First-principles data

Task: estimate the r²SCAN+rVV10 result for amorphous Bi63Pb37 oxide (remark: a learned potential made the glass).
Answer: electronic dielectric constant 5.30 and static dielectric constant 25.7

Task: estimate the r²SCAN+rVV10 result for Al0.85Y0.15O1.5 glass (remark: a learned potential made the glass).
Answer: electronic dielectric constant 3.00 and static dielectric constant 9.74

Q: What does r²SCAN+rVV10 give for La0.57Ta0.37Ba0.06O1.84 glass (remark: a learned potential made the glass)?
A: The electronic dielectric constant is 4.19 and the static dielectric constant is 23.3.

Task: estimate the r²SCAN+rVV10 result for SiBOxNy glass (Si:B = 86:14, O:N = 21:79) (remark: a learned potential made the glass).
Answer: electronic dielectric constant 3.73 and static dielectric constant 7.78

Task: estimate the r²SCAN+rVV10 result for amorphous As37Se46Te17 (remark: a learned potential made the glass).
Answer: electronic dielectric constant 9.98 and static dielectric constant 15.8

Q: What does r²SCAN+rVV10 give for Si0.58P0.16Ti0.15B0.11O2.025 glass (remark: a learned potential made the glass; the cells have voids)?
A: The electronic dielectric constant is 2.41 and the static dielectric constant is 4.84.

Task: estimate the r²SCAN+rVV10 result for Si0.94Zr0.06O2 glass (remark: a learned potential made the glass).
Answer: electronic dielectric constant 2.23 and static dielectric constant 4.09

Task: estimate the r²SCAN+rVV10 result for amorphous Ge43Si17Se40 (remark: a learned potential made the glass).
Answer: electronic dielectric constant 11.9 and static dielectric constant 16.8

Q: What does r²SCAN+rVV10 give for amorphous Ti62Zr38 oxide (remark: a learned potential made the glass)?
A: The electronic dielectric constant is 5.37 and the static dielectric constant is 29.0.

Task: estimate the r²SCAN+rVV10 result for amorphous Si37Ge10Te53 (remark: a learned potential made the glass).
Answer: electronic dielectric constant 9.69 and static dielectric constant 12.4

Task: estimate the r²SCAN+rVV10 result for Al0.62P0.25Na0.13O1.62 glass (remark: a learned potential made the glass).
Answer: electronic dielectric constant 2.43 and static dielectric constant 6.25

Task: estimate the r²SCAN+rVV10 result for AlSiHfOxNy glass (Al:Si:Hf = 42:36:22, O:N = 79:21) (remark: a learned potential made the glass).
Answer: electronic dielectric constant 3.33 and static dielectric constant 9.70

Q: What does r²SCAN+rVV10 give for Ta0.5Bi0.3Ti0.12Nb0.08O2.14 glass (remark: a learned potential made the glass)?
A: The electronic dielectric constant is 4.73 and the static dielectric constant is 27.6.

Task: estimate the r²SCAN+rVV10 result for amorphous As17Ge10Se73 (remark: a learned potential made the glass).
Answer: electronic dielectric constant 7.07 and static dielectric constant 9.59

Task: estimate the r²SCAN+rVV10 result for ZrLaOxNy glass (Zr:La = 92:8, O:N = 88:12) (remark: a learned potential made the glass).
Answer: electronic dielectric constant 5.19 and static dielectric constant 25.9

Q: What does r²SCAN+rVV10 give for amorphous Sn62In21Ga17 oxide (remark: a learned potential made the glass)?
A: The electronic dielectric constant is 4.29 and the static dielectric constant is 15.3.

Q: What does r²SCAN+rVV10 give for SiYOxNy glass (Si:Y = 86:14, O:N = 28:72) (remark: a learned potential made the glass)?
A: The electronic dielectric constant is 3.84 and the static dielectric constant is 9.63.

Q: What does r²SCAN+rVV10 give for Hf0.82Al0.18O1.91 glass (remark: a learned potential made the glass)?
A: The electronic dielectric constant is 4.18 and the static dielectric constant is 18.0.

Task: estimate the r²SCAN+rVV10 result for amorphous In46Sn24Zn20Ga10 oxide (remark: a learned potential made the glass).
Answer: electronic dielectric constant 4.31 and static dielectric constant 13.8

Q: What does r²SCAN+rVV10 give for AlBSiOxNy glass (Al:B:Si = 47:34:19, O:N = 95:5) (remark: a learned potential made the glass)?
A: The electronic dielectric constant is 2.55 and the static dielectric constant is 5.97.

Q: What does r²SCAN+rVV10 give for In0.79Zn0.21O1.4 glass (remark: a learned potential made the glass)?
A: The electronic dielectric constant is 4.58 and the static dielectric constant is 15.1.

Q: What does r²SCAN+rVV10 give for Ga0.22Ge0.15Se0.63 glass (remark: a learned potential made the glass)?
A: The electronic dielectric constant is 6.64 and the static dielectric constant is 10.3.

Q: What does r²SCAN+rVV10 give for Al0.51Ca0.49O1.255 glass (remark: a learned potential made the glass)?
A: The electronic dielectric constant is 2.90 and the static dielectric constant is 10.0.

Task: estimate the r²SCAN+rVV10 result for amorphous Si37La36Hf27 oxide (remark: a learned potential made the glass).
Answer: electronic dielectric constant 3.49 and static dielectric constant 14.7